DFT results

Formula	Case	Functional	Remark	Result
(2×1)-reconstructed silicon (100) surface with one fluorine atom bonded to each dimer atom	one impact of a neutral 5 eV Cl atom, θ = 0°, impact point 0.1 Å from the uppermost Si atom, impact parameter 0.59 Å to an F at +1.5 Å and 0.10 Å to an Si at 0 Å relative to the top, Ts = 0 K, depth positive below the highest host atom, negative above	r2SCAN molecular dynamics	one trajectory, not a mean	ΔPE at 1.3 fs -0.12 eV; ΔPE at 13.2 fs -0.08 eV; ΔPE at 25.4 fs 0.53 eV; ΔPE at 35.5 fs 1.79 eV; ΔPE at 42.6 fs 1.22 eV; ΔPE at 67.6 fs 0.51 eV
hydroxylated monoclinic HfO2(-111), with 2.3 terminal OH and 2.3 bridging OH per nm², then modified (OH replaced by F: 3.1 per nm²)	recoil ejection of HfF from the surface, kick along the outward normal to the group HfF as a whole with ligands that it shared with its neighbours, which has 6 Hf-O and 1 F-Hf bonds to the surface and whose Hf lies 2.66 Å below the highest atom, 1.31 nm² cell at 0 K, one trajectory after a recoil of 22.49 eV	r2SCAN molecular dynamics	may be off, as the trajectory didn't conserve energy well	ΔPE at 259.3 fs 16.10 eV
amorphous SiO2 with 4.1 Si-CH3 per nm²	one impact of a neutral 25 eV Kr atom, incident along the normal, aimed at a point 0.1 Å from the highest Si atom, on a line that passes 1.28 Å from H 1.7 Å above the top and 1.40 Å from C 0.8 Å above the top, slab at 0 K, depths below the host's highest atom, negative above it	r2SCAN molecular dynamics	the total energy wasn't well conserved; one trajectory, not a mean; a learned potential made the glass	ΔPE at 343.4 fs 7.75 eV
bare Si0.5Ge0.5(100), with buckled dimers (p(2×2))	one impact of a neutral 35 eV Ar atom, incident along the normal, aimed at a point 0.1 Å from the middle of the widest gap between the top atoms, on a line that passes 0.51 Å from Ge 2.9 Å below the top and 1.52 Å from Ge 4.3 Å below the top, slab at 0 K, depths below the host's highest atom, negative above it	r2SCAN molecular dynamics	one trajectory, not a mean	ΔPE at 196.3 fs 17.30 eV; ΔPE at 448.3 fs 10.74 eV
uncovered Cu(111) substrate	one impact of a neutral 25 eV O atom, projectile launched perpendicular to the surface, aimed to miss one top-layer copper atom by 0.71 Å and another by 1.90 Å, 0 K target, depths taken from the highest host atom, negative above it	r2SCAN molecular dynamics	the total energy wasn't well conserved; one trajectory, not a mean	ΔPE at 93 fs 9.32 eV; ΔPE at 514.3 fs 3.37 eV
uncovered W(100) substrate	one impact of a neutral 25 eV He atom, projectile launched perpendicular to the surface, aimed to miss one top-layer tungsten atom by 1.21 Å and another by 1.58 Å, 0 K target, depths taken from the highest host atom, negative above it	r2SCAN molecular dynamics	one trajectory, not a mean	ΔPE at 340.9 fs 12.37 eV